| crystal | system | theory | remark | free-surface minus interface segregation energy per solute atom (Rice-Wang, negative = embrittling), with the solute at its as-cleaved surface site [eV] |
|---|---|---|---|---|
| Be solute at the Σ5(310)[001] STGB in fcc Cu | 1 solute atom per 0.81 nm² | RPBE | only its sign in r2SCAN was checked against measurements | 0.63 |